wurtzite gallium nitride (P6_3mc), Fe_Ga-In_Ga associate, charge +1, spin 2, about Cs symmetry, nucleus: Ga with 4 N at 1.93 to 1.99 Å, 3.24 Å from the atom with the most spin, mean of 2 alike by DFT-HSE06 (remark: the isotropic part lacks core polarization) => isotropic ⁶⁹Ga hyperfine coupling a 13.0 MHz, axial ⁶⁹Ga hyperfine coupling b (A∥ = a + 2b) 0.93 MHz